Computed values

Compound & Space group & System & Method & Result \\
\hline
ThFe2Si2 & I4/mmm & neutral Fe-on-Th antisite, 25-atom cell, from the pure elements & PBEsol & formation energy 4.7 eV \\
monoclinic Sr₆Ga₉Al₁₃Zn₂ & C2 & middle impurity pair & HSE06 & density of states within about 0.4 eV of the Fermi level 0.202 states/eV per atom \\
RhPt2Zn & I4/mmm & neutral Pt vacancy, 32-atom cell, from the pure elements & PBEsol & formation energy 1.5 eV \\
orthorhombic Sc₂IrPtIn₄ & Amm2 & neutral Sc vacancy (next to 2 Ir), 24-site supercell & r2SCAN & density of states within about 0.4 eV of the Fermi level 0.473 states/eV per atom \\
cubic MgLaCuZn & F4̄3m & neutral Cu on the Mg site, 32-atom supercell, elemental reference states & r2SCAN & formation energy 1.1 eV \\
fergusonite lanthanum niobate & C2/c & Ru at the Nb position, 12.5% Ru-doped & r²SCAN+rVV10 & net spin moment of the cell 1 μB; largest spin moment on one atom 0.543 μB \\
monoclinic V₂Mo₂Si₇Ge & Cm & - & r2SCAN & calculated band gap 0.0 eV \\
cubic ScIrCoGa(110) surface & F4̄3m & 6.4-Å-thick slab & PBEsol & work function 4.2 eV \\